At the r2SCAN ΔSCF on HSE06 geometries level, an O atom (bonded to 1 Si at 1.67 Å and 1 Hf at 1.92 Å with an angle of 137°; bonded to the added Hf; 2.4 Å into the amorphous SiO2 from the interface) at interstitial Hf (charge -2; 1.1 Å into the amorphous SiO2 from the interface) in a stack of interface model of monoclinic HfO2(001) on a-SiO2 (remark: atoms' shifts narrowly missed their lab check; one small model of the interface; includes a wider rearrangement of the stack; atoms move off their sites; includes this model's interface dipole) shows an O 1s binding energy shift with respect to the average peak position within the monoclinic HfO2 without the defect of -1.50 eV.
According to ωB97M-V//ωB97X-D3(BJ), the gas-phase protolysis BBr3 + HCOOH → BBr2OCHO + HBr has a ΔrH(298 K) of -27.3 kJ/mol, a ΔG of reaction at 100 °C and 1 bar of -25.3 kJ/mol, a ΔG of reaction at 200 °C and 1 bar of -24.4 kJ/mol, a ΔG of reaction at 300 °C and 1 bar of -23.6 kJ/mol and a ΔG of reaction at 400 °C and 1 bar of -22.8 kJ/mol.
At the r2SCAN+rVV10 level, Mo_Zr defect in a free-standing 1T-ZrSe2 monolayer (remark: such values missed their lab check) shows a (2+/+) thermodynamic transition level above the valence band edge of -0.44 eV, a (2+/+) thermodynamic transition level below the conduction band edge of 1.28 eV, a vacuum-referenced (+2/+1) charge transition level of -6.43 eV, a (0/-) thermodynamic transition level above the valence band edge of 0.19 eV, a (0/-) thermodynamic transition level below the conduction band edge of 0.65 eV and a vacuum-referenced (0/-1) charge transition level of -5.80 eV.
According to DFT-r2SCAN, cleavage through a sheet of Ga on Cu sites in the (111) plane of Cu [Fm-3m] (4.52 Ga per nm² or 1 per 4 primitive cells of the plane, neutral cell, cut between atomic planes 2.06 Å apart) has an unrelaxed cleavage energy at full separation of 2.773 J m⁻².
At the r2SCAN+rVV10//rev-vdW-DF2 level, RuH2 adsorbed on Ru(0001) (remark: the same calculation in rev-vdW-DF2 missed its lab check) shows an E_f relative to Ru(s) and H2(g) of 0.30 eV.
At the B3LYP-D4/C-PCM with no outer waters level, Bi(C2H3N3)(H2O)7³⁺ (aq) (square antiprismatic, singlet, ligand bound by 1 ring N, protonated at ring N; ligand, in any protonation state: 1,2,4-triazole) shows a distance from the Bi center to the ligand's coordinated ring nitrogen of 2.473 Å, a length of the shortest Bi–OH₂ bond of 2.508 Å and a largest Bi–Ow bond distance of 2.602 Å.
At the DFT-r2SCAN level, polar orthorhombic (space group No. 29) HfO2 with Zr on 75% of cation sites, the dopants arranged to fill adjacent cation planes normal to c in turn (stress-free, Zr24Hf8O64 cell, uniform polarization reversal with oxygen crossing the cation planes, through Pbcm) (remark: not checked against measurements) shows a ferroelectric switching barrier of 152.4 meV per formula unit, a total energy change on polarization reversal with the dopant configuration frozen of 0.0 meV per formula unit and a Psp (half the switching charge along c) of 68.2 μC cm⁻².
At the ωB97M-V//r2SCAN+rVV10 level, the reaction Al* + 3 F* + 2 HBr(g) → Al vacancy + AlFBr2(g) + 2 HF(g) at a top Al atom (originally bonded to 2 O and 2 F) on amorphous-phase Al2O3, θ(F) = 7.2 nm⁻² (1.11 nm² cell) (remark: r2SCAN+rVV10 missed its lab check on which materials etch; one patch of a glass that a learned potential made; the surface is metastable, as it has a lower form) shows an overall reaction energy per atom removed of 3.59 eV.
According to PBEsol + Boltzmann transport with a constant mean free path, BaTl4 [C2/m] (r2SCAN structure, axes b < c < a) (remark: the same calculation in r2SCAN missed its lab check) has an apparent Hall density at T = 295 K based on the magnitude of the average RH of 1.90 ×10²² cm⁻³ and a ratio of Hall mobility to mean free path (in nm) at 295 K of 1.24 cm2/V·s.
According to ωB97X-D3(BJ), the gas-phase ligand exchange MoH2Cp2 + Al(CH3)3 → MoH(CH3)Cp2 + AlH(CH3)2 has an entropy of activation at 298 K and 1 bar (singlet pathway, from separated reactants) of -191.6 J/(mol K) and a ZPE correction to the singlet barrier height measured from the isolated reactants of 5.3 kJ/mol.
At the ωB97M-V without VV10//ωB97X-D3(BJ) level, gaseous CH3I (name: iodomethane) (remark: not checked against measurements) shows an isotropic static electronic polarizability of 7.34 Å³.
At the r2SCAN+rVV10 level, tetragonal P42/nmc HfO2 with Sm substituting 6.25% of the cation sites and charge-compensating vacancies on 1.56% of the O sites (stress-free, one quasi-random Hf30Sm2O63 cell) (remark: the tetragonal cell is distorted, and is tetragonal only on average) shows a Bader charge of Sm (average) of 2.22 e, a Bader charge of Hf (average) of 2.74 e and a Bader charge of O (average) of -1.37 e.
At the DFT-PBEsol level, polar orthorhombic (space group No. 29) HfO2 with Ce on 6.25% of cation sites, the dopants arranged to fill adjacent cation planes normal to c in turn (stress-free, Hf30Ce2O64 cell, uniform polarization reversal through the tetragonal structure) (remark: the same calculation in r2SCAN+rVV10 missed its lab check; real films switch at far lower fields) shows an intrinsic Ec from the steepest slope of the path (forward) of 15.0 MV/cm and an intrinsic switching field from the maximum slope of the energy path, backward of 15.3 MV/cm.
According to HSE06 on r2SCAN geometries, a Ga atom (bonded to 4 O; 3.42 Å from the defect) at an O vacancy holding one H (charge +1; as H on metal; the missing O was bonded to 1 Ga and 2 Zn; nearest metals Zn at 1.9 Å, Zn at 2.1 Å, Ga at 2.1 Å, Zn at 2.8 Å and In at 3.3 Å) in InGaZnO4 in the amorphous state (remark: such values missed their lab check; a learned potential made the glass; includes a lasting rearrangement of the glass) has a ⁷¹Ga quadrupolar coupling constant C_Q of -30.2 MHz.
According to r2SCAN on r2SCAN+rVV10 geometries, a Hf atom (in H5HfO3Si; bonded to 3 O, and to 2 O of the surface) of the adsorbed product of the step Hf-O-H* + SiH3(NiPr2) → Hf-O-SiH3* + HNiPr2 (earlier: HfCl4 binds at O-H and loses Cl as HCl, then H2O replaces the grafted group's Cl with OH, releasing HCl (three times)) on hydroxylated α-cristobalite SiO2(101) (single silanols, 4.9 OH/nm²) (coverage 0.61 per nm²) (remark: the product may have lower forms) has a ground-state Bader charge of Hf of 2.63 e, a Bader charge of Hf with the core hole (hole charge included) of 2.80 e and a core-hole-induced increase in the adsorbate's Bader electron count (overestimates CT) of 0.30.
According to r2SCAN+rVV10, P on N's site in h-BN [P63/mmc] has a shortest P–B bond length, q = -2 of 1.85 Å and a distance of the P atom from the lattice site, charge -2 of 1.24 Å.